Calculated properties

Br₄I₃Cl (Imm2) | DD-PBE0 | theoretical band gap: 1.99 eV
HfCuZn (P31m), point defect Cd_Cu (next to 6 Hf and 3 Zn), site fraction 1/9 | PBEsol | average DOS within approximately ±0.4 eV of the Fermi level: 0.594 states/eV per atom
6H-lead diiodide (P3m1), 2D slab, 1-layer | LDA (remark: doubtful: it includes the strain energy of another functional's geometry) | formation energy from the elements: -0.89 eV/atom
Cd₅ZnSe₆ (P3m1), neutral point defect V_Se (site 6 of 6), 36-atom simulation cell | HLE16 | theoretical largest spacing between adjacent energy levels near the Fermi level: 1.271 eV | theoretical electronic gap between occupied and empty levels: 1.271 eV
CsPd₂F₅ (C2/c), neutral point defect V_F (site 2 of 2), 32-atom simulation cell | PBEsol | average DOS within approximately ±0.4 eV of the Fermi level: 0.443 states/eV per atom
Y5PtAu4 (P4/mmm), (110) surface, 10.0 Å film | PBEsol | work function φ: 3.32 eV
Lu₂SnGeO₇ (Imma) | PBEsol | median optical transition energy: 8.851 eV | ΔH_mix relative to Lu₂Sn₂O₇ (Fd3̄m) and Lu₂Ge₂O₇ (Fd3̄m): 4.692 meV per atom | hole conductivity effective mass (directional harmonic mean): 1.830 mₑ
SrCaSi4 (I-4m2), (100) surface, 10.8 Å film | r2SCAN (remark: doubtful) | average DOS within approximately ±0.2 eV of the Fermi level: 0.359 states/eV per atom
Rb₂MgFeH₆ (P3̄m1), (112̄0) surface, 6.0 Å thin film | PBEsol | ionisation energy: 2.24 eV
Mg₂TeS (Cmmm) | HSE06 | formation energy from the elements: -1.24 eV/atom
UCuGa (P63/mmc), (10-10) surface, 11.9 Å film | LDA | work function φ: 4.81 eV
Pb3SnS2Se2 (Cmmm), neutral Pb vacancy (next to 2 S and 4 Se), 32-atom cell | HLE16 (remark: doubtful) | theoretical largest spacing between adjacent energy levels near the Fermi level: 0.594 eV
Cd₂OSe (Cmc2₁), (100) surface, 9.3 Å thin film | r2SCAN | ionisation energy: 5.70 eV
Sr₃CaHf₄O₁₂ (Pm), point defect Ta_Hf (site 1 of 2), site fraction 1/8 | r2SCAN+D3(BJ)-ATM | net spin magnetic moment per cell: 1 μB | highest spin magnetic moment among all atomic sites: 0.401 μB
Pb₂CdS₂Se (P1), (010) surface, 8.4 Å thin film | PBEsol | electron affinity (EA): 3.81 eV
MoAl4 (I4/m), (100) surface, 13.1 Å film | PBEsol | E_surf: 1.95 J m⁻²
Mo4Te5Se2S, sheet | sX-LDA (remark: doubtful) | electron affinity (EA): 3.96 eV
Ba₄As (I4/m), neutral point defect Baᵢ, 25-atom simulation cell, Ba-rich chemical potentials | SOGGA11 (remark: doubtful: it includes the strain energy of another functional's geometry) | defect formation energy: 2.42 eV
La₂Mn₂CGe₂ (C2/m), neutral point defect V_Ge, 28-atom cell, μi = μi(pure element) | PBEsol (remark: doubtful: the cells may be in different spin or electronic states, so their differences needn't come from the stated change) | defect formation energy: 3.35 eV
Y₆ScInN₈ (P2/m), neutral point defect V_Y (site 3 of 4), 32-atom simulation cell | r2SCAN | mean radial displacement of the defect's first coordination shell (positive outward): 0.167 Å | largest atomic shift in the host crystal: 0.180 Å
MgY₂HfO₆ (P2₁/c), (010) surface, 8.5 Å thin film | MACE-MPA-0 (machine-learned potential) | E_surf: 1.32 J m⁻²
BaZn₂AlSn (I4mm), (100) surface, 11.5 Å thin film | rMS-RPBEl | theoretical band gap: 0.00 eV
ε-Au₃In | PBEsol | average DOS within approximately ±0.2 eV of the Fermi level: 0.309 states/eV per atom
LiCaAs, thin film exposing the (001) face, about 8 Å thick, with strontium in place of the outermost calcium | SOGGA | ionisation energy: 2.10 eV
BeCd₂O₃ (Cmc2₁) | PBEsol | lowest ω_opt(Γ) (< 0 if imaginary): 73.52 cm⁻¹
Hf₂SSe₃, 2D slab | LDA | ionisation energy: 5.92 eV
BaSrMgAs2 (Cmc21) | HSE06 | theoretical direct band gap: 1.757 eV
Cs₄Co₂SeS₃F₂ (Cm) | r2SCAN (remark: doubtful) | hole conductivity effective mass (directional harmonic mean): 1.956 mₑ
Si₇C (I4̄2m), (100) surface, 7.8 Å thin film | HSE06 | ionisation energy: 5.00 eV
Na₅Cl₄Br (C2/m), (010) surface, 8.0 Å thin film | PBEsol+D3(BJ) | electron affinity (EA): 2.09 eV
Ca3Co4Si4 (I-42m), Ga substituting for Si, 1 in 12 | r2SCAN+SOC | average DOS within approximately ±0.4 eV of the Fermi level: 0.547 states/eV per atom
Ti₅Se₄ (I4/m) | PBEsol | atomic volume: 17.5 Å3/atom